Calculated properties

According to r2SCAN, PbFCl-type NdSeF (remark: without LO-TO splitting) has a highest Γ-point phonon frequency of 307 cm^-1.
According to HSE06 + SOC, AgPtAsS₂ [Cmc2₁] has an intrinsic Seebeck coefficient at 600 K with DOS scattering of -79 uV/K and an intrinsic Seebeck coefficient at 900 K with DOS scattering of 9 uV/K.
At the HSE06 + SOC level, mobile electrons in Zn₂TeS [P-4m2] shows a 900 K Seebeck coefficient when doped to 1e+18 carriers per cubic centimeter of -424 uV/K, a 900 K Seebeck coefficient when doped to 1e+19 carriers per cubic centimeter of -234 uV/K and a 900 K Seebeck coefficient when doped to 1e+20 carriers per cubic centimeter of -90 uV/K.
According to HSE06 + SOC, mobile electrons in K₂Li(NH₂)₃ [P4₂/m] has a 300 K Seebeck coefficient when doped to 1e+18 carriers per cubic centimeter of -410 uV/K, a 300 K Seebeck coefficient when doped to 1e+19 carriers per cubic centimeter of -219 uV/K and a 300 K Seebeck coefficient when doped to 1e+20 carriers per cubic centimeter of -72 uV/K.
At the r2SCAN+rVV10 and r2SCAN level, AsSe₂ [C2] (remark: signs depend on the cell's orientation) shows a piezoelectric matrix element e34 (stress-charge form) of -0.07 C/m2 and a piezoelectric matrix element e36 (stress-charge form) of 0.04 C/m2.
At the r2SCAN+U+rVV10 level, layered double perovskite Cs₄Bi₂MnCl₁₂ shows an energy above hull (E_hull) of 0.0 meV atom⁻¹, a ρ_calc of 4.01 g/cm3 and a formation energy with SOC of -1.751 eV atom⁻¹.
At the r2SCAN level, MgSnN2 [I-42d] (at 600 K) shows an ω at 50% κph accumulation (100 nm grains) of 96 cm^-1 and an ω at 90% κph accumulation (100 nm grains) of 250 cm^-1.
According to HSE06 + SOC, mobile electrons in Bi₁₀O₁₂(SeO₄)₃ [C2] has a 600 K Seebeck coefficient when doped to 1e+18 carriers per cubic centimeter of -601 uV/K, a 600 K Seebeck coefficient when doped to 1e+19 carriers per cubic centimeter of -403 uV/K, a 600 K Seebeck coefficient when doped to 1e+20 carriers per cubic centimeter of -209 uV/K and a 600 K Seebeck coefficient when doped to 1e+21 carriers per cubic centimeter of -45 uV/K.
At the r2SCAN level, CuHg2InS4 [Pmn21] shows a computed SOC-corrected band gap of 0.00 eV.
According to HSE06 + SOC, p-type conduction in Ba₂InO₃Cl [P4/nmm] has a 300 K Seebeck coefficient when doped to 1e+18 carriers per cubic centimeter of 546 uV/K, a 300 K Seebeck coefficient when doped to 1e+19 carriers per cubic centimeter of 348 uV/K, a 300 K Seebeck coefficient when doped to 1e+20 carriers per cubic centimeter of 152 uV/K and a 300 K Seebeck coefficient when doped to 1e+21 carriers per cubic centimeter of 23 uV/K.
According to HSE06, Sn₂GeF₆ [P-1] has a high-frequency relative permittivity of 3.03, an index of refraction of 1.74, a linear birefringence of 0.025, a R (below Eg) of 0.073 and an electronic polarizability volume of 15.4 Å³ per formula unit.
At the r2SCAN+rVV10 and r2SCAN level, Ca2MgAs2 [Cmc21] shows a stiffness coefficient c44 of 30.0 GPa, a stiffness coefficient c55 of 41.4 GPa and a stiffness coefficient c66 of 39.8 GPa.
At the HSE06 + SOC level, BaAu₂SnS₄ [C222₁] shows an intrinsic electrical conductivity in the a direction divided by the relaxation time at 900 K of 0.00054 ×10¹⁸ per Ω m s, an intrinsic b-axis conductivity per unit relaxation time (σb/τ) at T = 900 K of 0.00050 ×10¹⁸ per Ω m s and an intrinsic c-axis conductivity normalised by the relaxation time τ at 900 K of 0.00073 ×10¹⁸ per Ω m s.
According to r2SCAN+U, MnAl₂TeO₈ [Cmmm] has a minimum Al–O interatomic distance of 1.85 Å, a minimum Mn–O interatomic distance of 1.87 Å and a minimum Te–O interatomic distance of 1.91 Å.
At the PBEsol level, TiFe6Ge6 [P6/mmm] shows a plasma energy ħω_p per spin of 1.5 eV, a N(EF) per spin of 0.30 per eV per atom, a λe-ph (spin-up and spin-down carriers, each) of 0.53 and a λtr (each spin) of 0.54.
According to r2SCAN, lithium yttrium polyphosphate (LiYP₄O₁₂) [C2/c] has a percentage change in lattice constant a for a volume change of 1% of 0.26, a percent change in lattice parameter b per 1% change in volume of 0.32 and a percentage lattice strain Δc/c at 1% volume dilatation of 0.47.
At the r2SCAN level, L12 PtCu₃ shows a differential Raman cross section per unit volume of the strongest line of 0 ×10⁻⁹ per cm per sr and a total Raman scattering efficiency S of 0 ×10⁻⁹ per cm per sr.
According to r2SCAN, Ba₂ScIrO₆ [Fm-3m] (T = 300 K) has an ω at 50% κph accumulation (100 nm grains) of 85 cm^-1 and an ω at 90% κph accumulation (100 nm grains) of 259 cm^-1.
According to r2SCAN, HfNi₅ [F-43m] has an average linear thermal expansion coefficient at 300 K of 10.3 ppm/°C, a mean αL (300–1000 K) of 10.9 ppm/°C, a coefficient of thermal expansion at 300 K in the full quasiharmonic approximation of 10.9 ppm/°C, a Grüneisen parameter γ at 300 K of 1.91, a rate of pressure rise with temperature at constant volume at 300 K of 6.2 MPa/K and a zero-point volume expansion of 0.44 % of volume.
At the r2SCAN+U level, Rb₂NaCrF₆ [Fm-3m] shows a first moment of the normalized rubidium partial phonon density of states of 90 cm^-1, a first moment of the normalized sodium partial phonon density of states of 212 cm^-1, a first moment of the normalized chromium partial phonon density of states of 343 cm^-1 and a first moment of the normalized fluorine partial phonon density of states of 275 cm^-1.
According to r2SCAN, ZnSiTeO₆ [P-31c] (T = 600 K) has a third- to second-order force ratio F3/F2 in percent at classical thermal displacements of 15, a percent 4-phonon contribution to τ⁻¹ of heat-carrying phonons of 18 and a percent of lattice heat conduction due to interband phonon tunneling of 12.
At the r2SCAN+rVV10 level, CuMn₂InSe₄ [I-42m] shows a magnetic moment of 0.00 μB/atom.
At the r2SCAN level, RbHoO₂ [R-3m] shows a highest polar LO phonon frequency of 504 cm^-1.
At the r2SCAN+rVV10 level, Te₂SeO₇ [Pmn2₁] shows an energy above hull (E_hull) of 37 meV atom⁻¹, a cohesive energy Ec of 3.70 eV atom⁻¹, a ρ_calc of 4.92 g/cm3 and a formation energy with SOC of -0.926 eV atom⁻¹. Experiment gives it a density of 4.85 g/cm³ (X-ray diffraction).
According to r2SCAN, SrCu2GeSe4 [Ama2] (at 300 K) has a κph of 1.3 W/m-K, a κL (isotopically pure) of 1.3 W/m-K, a κL at 100 nm grain size of 0.96 W/m-K, a lattice thermal diffusivity of 0.79 mm²/s, a constant-volume heat capacity of 1.66 MJ/(m³ K) and a heat-capacity-weighted anharmonic phonon linewidth as a percentage of frequency of 4.4.
At the r2SCAN+U level, CoMn(PO₄)₂ [P2₁/m] shows an energy above hull (E_hull) of 33 meV atom⁻¹ and a ρ_calc of 3.77 g/cm3.
According to r2SCAN, CuInCr₄Se₈ [F-43m] (T = 300 K) has a κph of 7.3 W/m-K, a κL (isotopically pure) of 7.4 W/m-K, a κL at 100 nm grain size of 3.7 W/m-K, a lattice thermal diffusivity of 4.0 mm²/s, a constant-volume heat capacity of 1.81 MJ/(m³ K) and a heat-capacity-weighted anharmonic phonon linewidth as a percentage of frequency of 0.92.
At the r2SCAN level, AgTiF₅ [Immm] (remark: has imaginary modes) shows a high-frequency relative permittivity of 2.85, an ionic dielectric constant of 14.6, an index of refraction of 1.69, a linear birefringence of 0.156, a R (below Eg) of 0.065 and an electronic polarizability volume of 10.0 Å³ per formula unit.
At the r2SCAN level, Zn2PdO4 [Imma] shows a u_rms(O) along a at 298 K of 0.078 Å, a root-mean-square displacement of oxygen atoms along b at 298 K of 0.071 Å and a 298 K rms displacement ⟨u_c²⟩^(1/2) of oxygen atoms of 0.075 Å.
According to HSE06 + SOC, 2H-molybdenum ditelluride [P6₃/mmc] has an equilibrium electron-hole pair density of the undoped crystal at 600 K of 3e+15 per cm³ and an equilibrium electron-hole pair density of the undoped crystal at 900 K of 2.6e+17 per cm³.
At the r2SCAN and PBEsol+U level, Zn3MnSe4 [I-42m] (remark: signs depend on the cell's orientation) shows a piezoelectric matrix element e14 (stress-charge form) of 0.03 C/m2 and a piezoelectric matrix element e36 (stress-charge form) of 0.02 C/m2.
At the r2SCAN level, olivine-type CaYGaO₄ [Pnma] shows a volume per atom of 14.1 A^3/atom.